Crystal; Space group; Method; Remark; Mixing enthalpy with respect to Immm RbNa2F3 and Immm RbK2F3 [meV atom⁻¹]
Rb2K3NaF6; C2; LDA; doubtful: it includes the strain energy of another functional's geometry; 12.74